Calculated properties

We ran r2SCAN+rVV10 on Y2Co3 (Cmce) and found that its ratio of the two largest principal plasma energies (smaller/larger) is 0.70, its solar absorptance of a flat surface is 46 %, its visible light transmittance of a film 10 nm thick is 21 %, its plasmonic quality factor −ε1/ε2 at 1550 nm is 0.00, its reflectance R at λ = 1550 nm is 59 % and its difference in %R between polarizations (λ = 1550 nm) is 10 points.
When MgAuZn (Cmcm) is calculated with DFT-r2SCAN, the G is 33 GPa and the modulus of elasticity in tension is 88 GPa.